First-principles data

Q: What does r2SCAN give for RhPt3In(001) (space group Cmcm) (7.9 Å thick film)?
A: The surface energy is 1.83 J/m2.

Task: estimate the MACE-MPA-0 (machine-learned potential) result for the (11-20) surface of La2PtAl (space group R3m) (9.1 Å film).
Answer: surface energy 0.87 J/m2

Q: What does r2SCAN give for UBi2O6(11-20) (space group P-3m1) (3.9 Å thick film)?
A: The surface energy is 0.37 J/m2.

Task: estimate the PET-OMAD-S (machine-learned potential) result for YZr2Ga(110) (space group Cmcm) (8.3 Å thick film).
Answer: surface energy 1.55 J/m2

Task: estimate the PBEsol result for Hf2Ta2C3(001) (space group C2/m) (10.6 Å thick film).
Answer: surface energy 2.68 J/m2

Task: estimate the PBEsol result for Cu3Au-type TiPt3(311) (4.7 Å thick film).
Answer: surface energy 2.37 J/m2

Q: What does PBEsol give for Rb2WF4Cl2(010) (space group C2/m) (9.2 Å thick film)?
A: The surface energy is 0.28 J/m2.

Task: estimate the SCAN result for RbNaS(100) (space group P4/nmm) (9.3 Å thick film) (remark: doubtful: it includes the strain energy of another functional's geometry).
Answer: surface energy 0.40 J/m2

Task: estimate the PBEsol result for the (010) surface of Mg2ZnTe3 (space group Cc) (13.4 Å film).
Answer: surface energy 0.34 J/m2

Task: estimate the PET-OMAD-S (machine-learned potential) result for the (110) surface of YAu8Al2 (space group C2/m) (4.0 Å film).
Answer: surface energy 1.05 J/m2

Task: estimate the HSE06 result for BaS3(010) (space group Aea2) (8.6 Å thick film).
Answer: surface energy 0.22 J/m2

Q: What does HSE06 give for PdNi4(110) (space group I4/m) (12.0 Å thick film) (remark: doubtful: it includes the strain energy of another functional's geometry)?
A: The surface energy is 1.46 J/m2.